Calculated properties

When C-site B (B_C) (site 3 of 6) in trigonal NbSi5C6 (space group P3m1) (16.7% B-doped) is calculated with r²SCAN, the DOS within ~0.4 eV of EF is 0.051 states/eV per atom.
When Sn2S2SeTe (space group P3m1) is calculated with PBE+D3(BJ) (remark: doubtful), the DOS within ~0.4 eV of EF is 0.248 states/eV per atom.
We ran rev-vdW-DF2 on Se-site I (I_Se) (site 2 of 2) in trigonal ordered As2Se0.5S0.5 (space group P3m1) (1/6 substitution) (remark: doubtful) and found that its DOS within ~0.4 eV of EF is 0.342 states/eV per atom.
We ran LDA on TiVSi2 (space group Pmm2) and found that its DOS within ~0.4 eV of EF is 0.640 states/eV per atom.
When Si-site As (As_Si) (site 5 of 5) in monoclinic ordered TiSi0.875Ge0.125 (space group P2/m) (1/14 substitution) is calculated with GGA-PBEsol, the DOS within ~0.4 eV of EF is 0.590 states/eV per atom.
When a neutral Nb vacancy (site 1 of 2) in NbSiC2 (space group P3m1) (32-atom cell) is calculated with GGA-PBE, the DOS within ~0.4 eV of EF is 0.239 states/eV per atom.
When WReS3Te (space group P21/m) is calculated with rVV10, the DOS within ~0.4 eV of EF is 0.407 states/eV per atom.
We ran optB88-vdW on a neutral Zr-on-Mo antisite in ZrMoS4 (space group P-6m2) (24-atom cell) (remark: doubtful: the average over energy may be far from the value at the Fermi level itself, and can even change the other way) and found that its DOS within ~0.4 eV of EF is 0.385 states/eV per atom.
When W-site Nb (Nb_W) (next to 1 As, 5 I and 2 W) in monoclinic WAsI (space group Pm) (25% Nb-doped) is calculated with rev-vdW-DF2, the DOS within ~0.4 eV of EF is 0.464 states/eV per atom.
We ran r²SCAN on a neutral Se vacancy (next to 3 W) in NbWSe4 (space group P-6m2) (24-atom cell) (remark: doubtful) and found that its DOS within ~0.4 eV of EF is 0.457 states/eV per atom.
When monoclinic ordered PtGe0.25Si0.75 (space group Pm) is calculated with GGA-PBEsol, the DOS within ~0.4 eV of EF is 0.257 states/eV per atom.
We ran r2SCAN+D3(BJ)+SOC on S-site Br (Br_S) (site 2 of 3) in trigonal NbWS3Se (space group P3m1) (1/12 substitution) and found that its DOS within ~0.4 eV of EF is 0.306 states/eV per atom.